{"formula": "amorphous InGaZnO4 with a low mass density of 4.75 g cm⁻³", "case": "O atom (neighbours In at 2.09 Å (which has 5 O), In at 2.14 Å (5 O), In at 2.22 Å (5 O), In at 2.32 Å (5 O); 2.66 Å from the defect) at an O vacancy (charge +2; the missing O was bonded to 3 In; nearest metals In at 2.3 Å, In at 2.5 Å, In at 2.7 Å, Ga at 3.2 Å and Ga at 3.6 Å)", "xc": "LAK with a full core hole on r²SCAN geometries", "remark": "such values missed their lab check; a learned potential made the glass", "O K-edge absorption onset shift relative to the same atom without the defect [eV]": -0.20, "O K-edge XAS centroid shift vs. the same atom in the defect-free structure [eV]": -0.27}